DFT results

SiH3SiH2 on Cl/Mo(321) at an Cl precoverage of 7.2 atoms/nm², supercell area of 1.11 nm²
functional: rev-vdW-DF2
remark: the layer rearranges into a higher form than its reference, and a lower one may exist; an adsorbate has partly split; an adsorbed state may be short-lived
d_min(Si–Mo), adsorbate Si to surface Mo: 2.53 Å
d_min(H–Mo), adsorbate H to surface Mo: 1.83 Å
maximum Si-H bond length within the adsorbate: 1.70 Å
intra-adsorbate Si–Si bond length: 2.76 Å